Be + Ar system (two neutral atoms in free space), putative electronic ground state / scalar-relativistic r²SCAN / highest occupied molecular orbital energy at a separation of 3.5 Å -5.67 eV
Ne + Ir system (two neutral atoms in free space), putative electronic ground state / scalar-relativistic r²SCAN / highest occupied molecular orbital energy at a separation of 2 Å -5.28 eV / highest occupied molecular orbital energy at a separation of 2.2 Å -5.23 eV / highest occupied molecular orbital energy at a separation of 2.4 Å -5.22 eV / highest occupied molecular orbital energy at a separation of 2.6 Å -5.21 eV / highest occupied molecular orbital energy at a separation of 2.8 Å -5.21 eV
Mg + Mn system (two neutral atoms in free space), putative electronic ground state / scalar-relativistic r²SCAN / highest occupied molecular orbital energy at a separation of 0.15 Å -6.63 eV / highest occupied molecular orbital energy at a separation of 0.2 Å -6.43 eV / highest occupied molecular orbital energy at a separation of 0.25 Å -6.63 eV / highest occupied molecular orbital energy at a separation of 0.3 Å -5.83 eV / highest occupied molecular orbital energy at a separation of 0.35 Å -4.35 eV / highest occupied molecular orbital energy at a separation of 0.4 Å -4.82 eV
Li + Mn system (two neutral atoms in free space), putative electronic ground state / scalar-relativistic r²SCAN / highest occupied molecular orbital energy at a separation of 0.07 Å -3.99 eV / highest occupied molecular orbital energy at a separation of 0.1 Å -3.08 eV / highest occupied molecular orbital energy at a separation of 0.125 Å -2.52 eV / highest occupied molecular orbital energy at a separation of 0.15 Å -4.91 eV / highest occupied molecular orbital energy at a separation of 0.2 Å -4.90 eV / highest occupied molecular orbital energy at a separation of 0.25 Å -4.90 eV
F + V system (two neutral atoms in free space), putative electronic ground state / scalar-relativistic r²SCAN / highest occupied molecular orbital energy at a separation of 0.9 Å -3.51 eV / highest occupied molecular orbital energy at a separation of 1 Å -3.55 eV / highest occupied molecular orbital energy at a separation of 1.1 Å -3.67 eV / highest occupied molecular orbital energy at a separation of 1.2 Å -3.80 eV / highest occupied molecular orbital energy at a separation of 1.3 Å -2.97 eV / highest occupied molecular orbital energy at a separation of 1.4 Å -3.29 eV
pair of neutral Ne atoms in vacuum, putative electronic ground state / scalar-relativistic r²SCAN / highest occupied molecular orbital energy at a separation of 1.4 Å -8.42 eV / highest occupied molecular orbital energy at a separation of 1.5 Å -9.72 eV / highest occupied molecular orbital energy at a separation of 1.6 Å -10.70 eV / highest occupied molecular orbital energy at a separation of 1.8 Å -12.00 eV / highest occupied molecular orbital energy at a separation of 2 Å -12.76 eV / highest occupied molecular orbital energy at a separation of 2.2 Å -13.22 eV
Co + Br system (two neutral atoms in free space), putative electronic ground state / scalar-relativistic r²SCAN / highest occupied molecular orbital energy at a separation of 0.25 Å -6.34 eV / highest occupied molecular orbital energy at a separation of 0.3 Å -6.64 eV / highest occupied molecular orbital energy at a separation of 0.35 Å -4.20 eV / highest occupied molecular orbital energy at a separation of 0.4 Å -3.92 eV / highest occupied molecular orbital energy at a separation of 0.45 Å -4.14 eV / highest occupied molecular orbital energy at a separation of 0.5 Å -3.53 eV
an isolated pair of neutral K atoms, lowest electronic state found / scalar-relativistic r²SCAN / highest occupied molecular orbital energy at a separation of 0.5 Å -4.07 eV / highest occupied molecular orbital energy at a separation of 0.6 Å -5.68 eV / highest occupied molecular orbital energy at a separation of 0.7 Å -4.29 eV / highest occupied molecular orbital energy at a separation of 0.8 Å -4.45 eV / highest occupied molecular orbital energy at a separation of 0.9 Å -3.47 eV / highest occupied molecular orbital energy at a separation of 1 Å -3.18 eV
Si + V system (two neutral atoms in free space), putative electronic ground state / scalar-relativistic r²SCAN / highest occupied molecular orbital energy at a separation of 0.15 Å -6.60 eV / highest occupied molecular orbital energy at a separation of 0.2 Å -5.72 eV / highest occupied molecular orbital energy at a separation of 0.25 Å -5.48 eV / highest occupied molecular orbital energy at a separation of 0.3 Å -3.85 eV / highest occupied molecular orbital energy at a separation of 0.35 Å -3.69 eV / highest occupied molecular orbital energy at a separation of 0.4 Å -3.36 eV
Sr + Y system (two neutral atoms in free space), putative electronic ground state / scalar-relativistic r²SCAN / highest occupied molecular orbital energy at a separation of 0.7 Å -3.97 eV / highest occupied molecular orbital energy at a separation of 0.8 Å -4.11 eV / highest occupied molecular orbital energy at a separation of 0.9 Å -4.19 eV / highest occupied molecular orbital energy at a separation of 1 Å -4.07 eV / highest occupied molecular orbital energy at a separation of 1.1 Å -4.00 eV / highest occupied molecular orbital energy at a separation of 1.2 Å -3.47 eV
an isolated pair of neutral Nb and Os atoms, lowest electronic state found / scalar-relativistic r²SCAN / highest occupied molecular orbital energy at a separation of 0.35 Å -4.84 eV / highest occupied molecular orbital energy at a separation of 0.4 Å -3.08 eV / highest occupied molecular orbital energy at a separation of 0.45 Å -3.10 eV / highest occupied molecular orbital energy at a separation of 0.5 Å -3.11 eV / highest occupied molecular orbital energy at a separation of 0.6 Å -3.32 eV / highest occupied molecular orbital energy at a separation of 0.7 Å -3.45 eV
Zn + Ge system (two neutral atoms in free space), putative electronic ground state / scalar-relativistic r²SCAN / highest occupied molecular orbital energy at a separation of 0.6 Å -7.20 eV / highest occupied molecular orbital energy at a separation of 0.7 Å -7.14 eV / highest occupied molecular orbital energy at a separation of 0.8 Å -7.57 eV / highest occupied molecular orbital energy at a separation of 0.9 Å -5.89 eV / highest occupied molecular orbital energy at a separation of 1 Å -5.45 eV / highest occupied molecular orbital energy at a separation of 1.1 Å -5.52 eV
Br + Cs system (two neutral atoms in free space), putative electronic ground state / scalar-relativistic r²SCAN / highest occupied molecular orbital energy at a separation of 1.3 Å -2.63 eV / highest occupied molecular orbital energy at a separation of 1.4 Å -2.22 eV / highest occupied molecular orbital energy at a separation of 1.5 Å -2.62 eV / highest occupied molecular orbital energy at a separation of 1.6 Å -2.58 eV / highest occupied molecular orbital energy at a separation of 1.8 Å -2.56 eV / highest occupied molecular orbital energy at a separation of 2 Å -3.36 eV
Cl + Rh system (two neutral atoms in free space), putative electronic ground state / scalar-relativistic r²SCAN / highest occupied molecular orbital energy at a separation of 1.2 Å -5.20 eV / highest occupied molecular orbital energy at a separation of 1.3 Å -5.34 eV / highest occupied molecular orbital energy at a separation of 1.4 Å -5.38 eV / highest occupied molecular orbital energy at a separation of 1.5 Å -5.36 eV / highest occupied molecular orbital energy at a separation of 1.6 Å -5.32 eV / highest occupied molecular orbital energy at a separation of 1.8 Å -5.29 eV
an isolated pair of neutral Ni and Cu atoms, lowest electronic state found / scalar-relativistic r²SCAN / highest occupied molecular orbital energy at a separation of 0.6 Å -6.71 eV / highest occupied molecular orbital energy at a separation of 0.7 Å -6.73 eV / highest occupied molecular orbital energy at a separation of 0.8 Å -5.88 eV / highest occupied molecular orbital energy at a separation of 0.9 Å -4.79 eV / highest occupied molecular orbital energy at a separation of 1 Å -4.23 eV / highest occupied molecular orbital energy at a separation of 1.1 Å -4.01 eV
Be + Mg system (two neutral atoms in free space), putative electronic ground state / scalar-relativistic r²SCAN / highest occupied molecular orbital energy at a separation of 0.05 Å -8.15 eV / highest occupied molecular orbital energy at a separation of 0.07 Å -8.00 eV / highest occupied molecular orbital energy at a separation of 0.1 Å -7.61 eV / highest occupied molecular orbital energy at a separation of 0.125 Å -7.44 eV / highest occupied molecular orbital energy at a separation of 0.15 Å -7.02 eV / highest occupied molecular orbital energy at a separation of 0.2 Å -6.50 eV
P + Ag system (two neutral atoms in free space), putative electronic ground state / scalar-relativistic r²SCAN / highest occupied molecular orbital energy at a separation of 0.25 Å -7.50 eV / highest occupied molecular orbital energy at a separation of 0.3 Å -7.47 eV / highest occupied molecular orbital energy at a separation of 0.35 Å -7.72 eV / highest occupied molecular orbital energy at a separation of 0.4 Å -7.32 eV / highest occupied molecular orbital energy at a separation of 0.45 Å -6.76 eV / highest occupied molecular orbital energy at a separation of 0.5 Å -6.40 eV
Al + Ni system (two neutral atoms in free space), putative electronic ground state / scalar-relativistic r²SCAN / highest occupied molecular orbital energy at a separation of 0.5 Å -4.76 eV / highest occupied molecular orbital energy at a separation of 0.6 Å -5.16 eV / highest occupied molecular orbital energy at a separation of 0.7 Å -5.02 eV / highest occupied molecular orbital energy at a separation of 0.8 Å -4.64 eV / highest occupied molecular orbital energy at a separation of 0.9 Å -4.25 eV / highest occupied molecular orbital energy at a separation of 1 Å -3.70 eV
S + Os system (two neutral atoms in free space), putative electronic ground state / scalar-relativistic r²SCAN / highest occupied molecular orbital energy at a separation of 0.3 Å -4.37 eV / highest occupied molecular orbital energy at a separation of 0.35 Å -4.49 eV / highest occupied molecular orbital energy at a separation of 0.4 Å -5.25 eV / highest occupied molecular orbital energy at a separation of 0.45 Å -5.30 eV / highest occupied molecular orbital energy at a separation of 0.5 Å -5.55 eV / highest occupied molecular orbital energy at a separation of 0.6 Å -5.27 eV
Fe + Au system (two neutral atoms in free space), putative electronic ground state / scalar-relativistic r²SCAN / highest occupied molecular orbital energy at a separation of 0.35 Å -3.99 eV / highest occupied molecular orbital energy at a separation of 0.4 Å -5.00 eV / highest occupied molecular orbital energy at a separation of 0.45 Å -5.05 eV / highest occupied molecular orbital energy at a separation of 0.5 Å -5.03 eV / highest occupied molecular orbital energy at a separation of 0.6 Å -4.84 eV / highest occupied molecular orbital energy at a separation of 0.7 Å -4.43 eV
Si + Tl system (two neutral atoms in free space), putative electronic ground state / scalar-relativistic r²SCAN / highest occupied molecular orbital energy at a separation of 0.6 Å -2.19 eV / highest occupied molecular orbital energy at a separation of 0.7 Å -3.41 eV / highest occupied molecular orbital energy at a separation of 0.8 Å -7.49 eV / highest occupied molecular orbital energy at a separation of 0.9 Å -6.46 eV / highest occupied molecular orbital energy at a separation of 1 Å -6.11 eV / highest occupied molecular orbital energy at a separation of 1.1 Å -5.75 eV
P + Re system (two neutral atoms in free space), putative electronic ground state / scalar-relativistic r²SCAN / highest occupied molecular orbital energy at a separation of 0.6 Å -4.57 eV / highest occupied molecular orbital energy at a separation of 0.7 Å -4.39 eV / highest occupied molecular orbital energy at a separation of 0.8 Å -4.24 eV / highest occupied molecular orbital energy at a separation of 0.9 Å -4.51 eV / highest occupied molecular orbital energy at a separation of 1 Å -4.57 eV / highest occupied molecular orbital energy at a separation of 1.1 Å -4.53 eV
an isolated pair of neutral Si and Hg atoms, lowest electronic state found / scalar-relativistic r²SCAN / highest occupied molecular orbital energy at a separation of 0.25 Å -5.24 eV / highest occupied molecular orbital energy at a separation of 0.3 Å -4.04 eV / highest occupied molecular orbital energy at a separation of 0.35 Å -6.65 eV / highest occupied molecular orbital energy at a separation of 0.4 Å -6.93 eV / highest occupied molecular orbital energy at a separation of 0.45 Å -7.40 eV / highest occupied molecular orbital energy at a separation of 0.5 Å -7.77 eV
V + Os system (two neutral atoms in free space), putative electronic ground state / scalar-relativistic r²SCAN / highest occupied molecular orbital energy at a separation of 1.3 Å -3.36 eV / highest occupied molecular orbital energy at a separation of 1.4 Å -3.38 eV / highest occupied molecular orbital energy at a separation of 1.5 Å -3.37 eV / highest occupied molecular orbital energy at a separation of 1.6 Å -3.38 eV / highest occupied molecular orbital energy at a separation of 1.8 Å -3.44 eV